Within r²SCAN, the (1 0 0) tetragonal Ag3MnSe4 surface (space group I-42m, No. 121) (t_film = 5.8 Å) is found to have a density of states within about 0.2 eV of the Fermi energy of 0.363 states/eV per atom, a spin polarization ratio near the Fermi energy of 91.16 % and a maximum local spin moment of 3.159 μB.